{"compound": "trirutile NiTa2O6", "system": "rhenium-on-nickel substitution (ReNi), site fraction 1/4", "method": "DFT-PBEsol", "calculated gap between filled and empty levels [eV]": 0.000}
{"compound": "RbUAuTe3", "space_group": "Cmcm", "system": "(110) surface, 8.3 Å film", "method": "DFT-r2SCAN", "net moment [μB/atom]": 0.33}
{"compound": "K3CrO8", "space_group": "No. 121", "system": "barium-on-potassium substitution (BaK) (12-fold site), site fraction 1/6", "method": "WC", "calculated widest gap near the Fermi level [eV]": 1.649, "calculated gap between filled and empty levels [eV]": 0.000}
{"compound": "YCu2Ga2", "space_group": "No. 69", "method": "DFT-PBEsol", "lattice constant a [Å]": 5.798, "lattice constant b [Å]": 5.824, "lattice constant c [Å]": 9.818, "density [g/cm³]": 7.121, "mean distance to the nearest neighbour [Å]": 2.547, "mean distance from Ga to its 5 nearest neighbours [Å]": 2.406}
{"compound": "La8Ru3Pt2", "space_group": "No. 2", "system": "neutral platinum antisite on the lanthanum site (PtLa) (next to 2 Pt and 2 Ru), vs. pure elements, 26 atoms/cell", "method": "PET-OMAD-S (machine-learned potential)", "defect formation energy [eV]": 0.01}
{"compound": "SnGe11", "space_group": "No. 25", "system": "neutral vacancy on the germanium sublattice (VGe) (site 2 of 7), supercell of 24 atoms", "method": "DFT-r2SCAN", "density of states within about 0.4 eV of the Fermi level [states/eV per atom]": 0.173}
{"compound": "Ga5PNAs2Sb", "space_group": "No. 8", "method": "DFT-r2SCAN", "energy of formation [eV/atom]": -0.29}
{"compound": "PNF2", "space_group": "No. 36", "method": "r²SCAN+D3(BJ)", "energy of formation [eV/atom]": -1.95}
{"compound": "Pd2Ni", "system": "slab cut parallel to the (001) plane, ~12 Å thick ({110} of the parent cubic lattice), outermost Pd replaced by Pt", "method": "mBEEF", "net moment [μB/atom]": 0.60}
{"compound": "Ca2AgAu3Ge2S4Se4", "space_group": "No. 3", "method": "DFT-HSE06", "density [g/cm³]": 5.384, "mean distance to the nearest neighbour [Å]": 2.383, "lattice constant a [Å]": 6.530, "lattice constant b [Å]": 7.157, "lattice constant c [Å]": 9.041, "β of the conventional cell [°]": 92.77}
{"compound": "NbIr", "space_group": "P4/mmm", "method": "HISS", "calculated band gap [eV]": 0.00, "expt.": "NbIr (phase not stated): band gap 0 eV (a metal, no gap)"}
{"compound": "La2Cu2Ga", "space_group": "No. 127", "system": "(101)-oriented surface, film thickness 7.0 Å", "method": "DFT-PBEsol", "density of states within about 0.2 eV of the Fermi level [states/eV per atom]": 0.828}
{"compound": "Mg5Pd4Ni", "space_group": "No. 123", "method": "BEEF-vdW", "remark": "doubtful: it includes the strain energy of another functional's geometry", "energy of formation [eV/atom]": -0.60}
{"compound": "ZnAlSbTe", "space_group": "R3m", "method": "TM", "hole mass (harmonic mean over directions) [m_e]": 0.213}
{"compound": "Ga2Te5", "space_group": "I4/m", "system": "Ta substituting for Te (3-fold site), 1 in 20", "method": "DFT (LDA)", "remark": "doubtful: it includes the strain energy of another functional's geometry", "substitution energy [eV]": 3.29}
{"compound": "GeSi2N4", "space_group": "P21/m", "method": "GFN1-xTB (tight binding)", "volume [Å³/atom]": 11.8}
{"compound": "Sc4Pt2Zn", "space_group": "No. 166", "system": "titanium-on-scandium substitution (TiSc) (11-fold site), site fraction 1/16", "method": "DFT-PBEsol", "substitution energy [eV]": 0.92}
{"compound": "SrAg2Te2", "space_group": "No. 139", "system": "neutral vacancy on the tellurium sublattice (VTe), supercell of 25 atoms", "method": "SCAN+rVV10", "calculated widest gap near the Fermi level [eV]": 1.094, "calculated gap between filled and empty levels [eV]": 1.094}
{"compound": "CsGeO6I", "space_group": "No. 149", "system": "neutral lithium interstitial (Li_{i}), supercell of 27 atoms", "method": "SCAN+rVV10", "net spin moment of the cell [μB]": 1, "largest spin moment on one atom [μB]": 0.152}
{"compound": "KLaGeS4", "space_group": "P21", "system": "neutral S interstitial, 28-atom cell, from the pure elements", "method": "vdW-DF3-opt1", "remark": "doubtful: it includes the strain energy of another functional's geometry", "defect formation energy [eV]": 0.29}
{"compound": "Y2ZrAs3", "space_group": "No. 139", "system": "(001)-oriented surface, film thickness 16.8 Å", "method": "DFT-PBEsol", "density of states within about 0.2 eV of the Fermi level [states/eV per atom]": 0.350}
{"compound": "In2Al2NP3", "space_group": "No. 156", "system": "(11-20)-oriented surface, film thickness 3.8 Å", "method": "DFT-HSE06", "ionization energy [eV]": 6.19}
{"compound": "ordered InP0.5Sb0.5", "space_group": "No. 122", "method": "PET-OMAD-S (machine-learned potential)", "bulk modulus [GPa]": 53}
{"compound": "BaNpP2O8", "space_group": "No. 15", "method": "HISS", "calculated widest gap near the Fermi level [eV]": 5.351, "calculated gap between filled and empty levels [eV]": 5.351, "largest spin moment on one atom [μB]": 2.666}
{"compound": "ZrCoSi", "space_group": "Pnma", "system": "Ga substituting for Si, 1 in 8", "method": "DFT-r2SCAN", "substitution energy [eV]": 1.01}
{"compound": "ZrPtSe2Te2", "space_group": "No. 156", "method": "r²SCAN+D3(BJ)", "lattice constant a [Å]": 3.871, "lattice constant c [Å]": 11.89}
{"compound": "BaGaGe", "space_group": "No. 194", "system": "lanthanum-on-barium substitution (LaBa) (site 2 of 2), site fraction 1/12", "method": "r²SCAN+SOC", "remark": "doubtful: it includes the strain energy of another functional's geometry", "substitution energy [eV]": -0.39}
{"compound": "Nb4W2RuCu", "space_group": "R-3m", "system": "Mo substituting for W, 1 in 8", "method": "DFT-r2SCAN", "lattice constant a [Å]": 4.505, "lattice constant c [Å]": 22.12, "mean distance from the doped site to its 8 nearest neighbours [Å]": 2.758, "change in volume per atom [%]": -0.090}
{"compound": "Sc3Zn2In", "space_group": "No. 123", "method": "r²SCAN+SOC", "volume [Å³/atom]": 19.7}
{"compound": "RuPdZnGa", "space_group": "No. 216", "method": "DFT-PBEsol", "density of states within about 0.4 eV of the Fermi level [states/eV per atom]": 0.361}
{"compound": "La2IrPd", "space_group": "No. 38", "system": "(010)-oriented surface, film thickness 7.9 Å", "method": "DFT-r2SCAN", "density of states within about 0.2 eV of the Fermi level [states/eV per atom]": 0.735}
{"compound": "Y3NiIn3Si2", "space_group": "No. 157", "system": "neutral vacancy on the yttrium sublattice (VY), supercell of 27 atoms", "method": "DFT-r2SCAN", "mean outward shift of the defect site's first shell of neighbours [Å]": -0.043, "largest shift of a host atom [Å]": 0.161}